Simulation summary

r2SCAN with HSE06's opening predicts that the amorphous SiO2/largely crystalline HfO2 stack with an Yb–Ti oxide layer, 75% Yb and 25% Ti (remark: a learned potential made the glass; 4f levels left out) has a theoretical VBM-to-CBM gap of the slab of 4.384 eV.
DFT-r2SCAN gives Ti5Si3 on Si(001), with segregated Li a specific interfacial energy of 0.84 J/m².
r2SCAN+rVV10 with HSE06 band edges predicts that F-43m SiC(110) on P-4m2 CdZnTe2(112) [zincblende (110)] has a VBO (film relative to the substrate) of -1.10 eV and a CBO (film relative to the substrate) of -0.41 eV.
a dielectric-dependent hybrid with spin–orbit coupling predicts that the interface of YScO3 with LaAlxSc1−xO3 (x = 0.5) on a (001) YScO3 substrate has a VBO (first layer relative to the second layer) of 0.035 eV, a theoretical energy gap of the first layer of 6.718 eV and a theoretical energy gap of the second layer of 6.343 eV.
a dielectric-dependent hybrid with spin–orbit coupling predicts that the interface of KxAg1−xNbO3 (x = 0.5) with SrxPb1−xTiO3 (x = 0.5) on a (001) SrTiO3 substrate has a VBO (first layer relative to the second layer) of -0.578 eV, a theoretical energy gap of the first layer of 2.588 eV and a theoretical energy gap of the second layer of 2.535 eV.
r2SCAN+rVV10 predicts that α-W(110) covered by trigonal GeO2(10-10) (remark: this method missed its lab check) has an out-of-plane ε∞ of the film of 2.99.
r2SCAN+rVV10 predicts that MoO3(100) covered by Bi(0001) (remark: this method failed a lab check: work of separation) has an ideal work of separation of 0.50 J/m².
DFT-r2SCAN predicts that substitutional C on the As site at the Pt(001)/GaAs(001) interface (1.56 × 10¹⁴ atoms per square centimeter) (remark: an idealized interface; this method failed its lab check on Si and Ge) has an energy of segregation to the interface from within GaAs of -0.71 eV and an electron Schottky barrier height shift, doped minus undoped of 0.15 eV.
r2SCAN+rVV10 gives monoclinic Al2O3(100) covered by Ti(0001) (remark: this method failed a lab check: work of separation) an ideal work of separation of 1.28 J/m².
DFT-r2SCAN predicts that Sr in Ru at 400 K has a free energy of grain boundary segregation of -0.928 eV, a grain boundary segregation energy for the lowest-energy site of -2.445 eV and a solute relaxation volume of 11.875 Å3.
r2SCAN+rVV10 with dielectric-dependent hybrid r2SCAN band edges gives the CdZnTe2(112) [zincblende (110)]/AlSb(110) heterojunction (remark: not checked against measurements) a VBO (film relative to the substrate) of -0.48 eV and a CBO (film relative to the substrate) of -0.35 eV.
DFT-r2SCAN gives the CoSn2–GaAs(110) interface a specific interfacial energy of 0.74 J/m².
r2SCAN+rVV10 with HSE06 band edges predicts that monolayer BiOCl on Ag(111) (remark: this method failed a lab check: a barrier's change between two contacts, against spectra) has a p-type SBH of 3.80 eV.
r2SCAN+rVV10 predicts that Pm-3m SrTiO3(100) on P4/nmm SmSF(001) has an ideal work of separation of 0.86 J/m², a shortest distance across the interface of 2.62 Å and a potential step due to the interface dipole of 0.46 eV.
HSE06 with spin–orbit coupling predicts that the interface of AlxGa1−xSb (x = 0.6875) with InAs1−xSbx (x = 0.25) on a (001) GaSb substrate has a CBO (second layer relative to the first layer) of -1.336 eV, a VBO (first layer relative to the second layer) of 0.059 eV, a theoretical energy gap of the first layer of 1.335 eV and a theoretical energy gap of the second layer of 0.059 eV.
r2SCAN+rVV10 predicts that W(110) on VC(001) (rock salt structure) has an ideal work of separation of 4.37 J/m², a work of adhesion Wad (at most 2γ_metal) of 4.37 J/m², a contact angle of 83 ° and an interfacial distance of 1.47 Å.